Simulation summary

Pb3Ge2Si (space group P3m1) by r²SCAN+rVV10 -> formation enthalpy 0.32 eV per atom
IrKS2 (space group R-3m) by SCAN (remark: doubtful: it includes the strain energy of another functional's geometry) -> formation enthalpy -0.53 eV per atom
Cu4Ge2SeSTe4 (space group Cm) by OFR2 (remark: doubtful: it includes the strain energy of another functional's geometry) -> formation enthalpy -0.14 eV per atom
Al3Sr2Ge (space group R-3m) by DFT-r2SCAN -> formation enthalpy -0.35 eV per atom
BiSr2SbO6 (space group R-3) by BLYP (remark: doubtful: it includes the strain energy of another functional's geometry) -> formation enthalpy -2.00 eV per atom
Nb5TaZr2Se12 (space group P1) by DFT-HSE06 -> formation enthalpy -1.03 eV per atom
Zr2CuAs3 (space group P-4m2) by DFT-PBEsol -> formation enthalpy -0.77 eV per atom
SnHfSe4 (space group Cmmm) by DFT-HSE06 (remark: doubtful: it includes the strain energy of another functional's geometry) -> formation enthalpy -0.77 eV per atom
Cu3SnTe4 (space group I-42m) by DFT-r2SCAN -> formation enthalpy -0.18 eV per atom
Sn4Mn4InLi3 (space group I4mm) by rev-vdW-DF2 (remark: doubtful: it includes the strain energy of another functional's geometry) -> formation enthalpy 0.08 eV per atom
InLaS3 (space group Pnma) by r²SCAN+SOC -> formation enthalpy -1.66 eV per atom
ZrIr2Ni (space group P4/mmm) by r²SCAN+rVV10 -> formation enthalpy -0.66 eV per atom
In2Ga3As2Sb3 (space group Imm2) by PET-MAD-S 1.6 (machine-learned potential) -> formation enthalpy -0.27 eV per atom
Ge3Bi2Se2Te4 (space group R3m) by LDA+SOC (remark: doubtful: it includes the strain energy of another functional's geometry) -> formation enthalpy -0.11 eV per atom
K2ZnCdSTe2 (space group Cm) by DFT (LDA) -> formation enthalpy -0.82 eV per atom
Ga4N3As (space group Pmm2) by PET-OMAD-S (machine-learned potential) -> formation enthalpy -0.34 eV per atom